First-principles data

CaAuInAl (No. 12) by r²SCAN -> real permittivity ε′ at 633 nm 0.22, imaginary permittivity ε″ at 633 nm 23
MnWF6 (No. 148) by r²SCAN+U -> electron density-of-states effective mass 12 m_0, conduction band effective density of states Nc at 300 K 1e+21 cm^-3, spacing of the two lowest conduction bands in the spin channel of the CBM 2.18 eV, energy of the opposite-spin conduction band minimum above the CBM 1.04 eV, mh* 9.8 m_0, DOS effective mass m*_DOS (holes) 9.2 m_0